DFT-r2SCAN predicts that an extra Fe atom in fluorosilicate glass (SiOF) with 7% F (mean over cells' lowest sites) (remark: not checked against measurements; the glass is a bond-switching model; inside a band) has a transition level above valence band (+3/+2) of -1.34 eV.

DD-PBE0 on HSE06 geometries predicts that interstitial Ru in GaN (charge +1, spin 1/2, about Cs symmetry, nucleus: Ga with 4 N at 1.90 to 1.94 Å, 4.2 Å from the atom with the most spin) (remark: this charge is never the stable one; the isotropic part lacks core polarization) has an isotropic ⁶⁹Ga hyperfine coupling a of 220 MHz and an axial ⁶⁹Ga hyperfine coupling b (A∥ = a + 2b) of 11.2 MHz.

DFT-HSE06 gives a substitutional F impurity at the C site complexed with a substitutional Mg impurity at the Si site in 4H-SiC (4H polytype, charge 0, spin 1/2, on the hexagonal site of C and the quasi-cubic site of Si, about C1 symmetry, nucleus: F with 2 Si at 1.80 to 2.03 Å and 1 Mg at 2.06 Å, part of the defect, 2.62 Å from the atom with the most spin) (remark: this charge is never the stable one; in a test radical the isotropic part was over 25% off the all-electron value) a principal ¹⁹F hyperfine value (smallest in size) of 1213 MHz, a principal ¹⁹F hyperfine value (middle in size) of 1220 MHz, a principal ¹⁹F hyperfine value (largest in size) of 1405 MHz and a core-polarization part of the isotropic ¹⁹F hyperfine coupling of -16.0 MHz.

harmonic transition-state theory on r2SCAN+rVV10//rev-vdW-DF2 predicts that the surface dissociation step CH<sub>3</sub>C(CH)N* + * → CH<sub>2</sub>C(CH)N* + H* on Co/Si-terminated CoSi<sub>2</sub>(110) (remark: the same calculation in rev-vdW-DF2 missed its lab check on barriers) has a log10 of the forward rate constant in s⁻¹ (200 °C) of 3.3, a log10 of the forward rate constant in s⁻¹ (300 °C) of 4.9, a log10 of the forward rate constant in s⁻¹ (400 °C) of 6.1 and a log10 of the backward rate constant in s⁻¹ (300 °C, per site at unit coverages) of 3.0.